DFT results

crystal  case  theory  remark  core-level O 1s binding energy (from the vacuum level of the adsorbate-free surface, calibrated to one measured line) [eV]  core-level O 1s binding-energy shift (relative to the substrate's own line) [eV]
a-SiO2 with OH coverage of 4.1 nm⁻²  surface O atom (bonded to H and Si, and to Hf of the adsorbate; 0.4 Å below the adsorbate-free surface's top heavy atom) beside intact adsorbed HfF4, at a coverage of 0.69/nm²  PBEsol ΔSCF on r2SCAN+rVV10 geometries  its lab check passed, but had no case like this; one small patch, and a learned potential made the glass; the surface is metastable, as it has a lower form  539.61  1.45